Computed values

crystal; symmetry; functional; theoretical density [g/cm^3]; energy relative to competing phases [meV per atom]; cohesive energy (E_coh) [eV per atom]; measured
Ba(OH)2·H2O; Pmc21; r2SCAN+rVV10; 3.81; 23; 4.15; Ba(OH)2(H2O) (phase not stated): density = 3.743 g/cm³ (powder, relative density)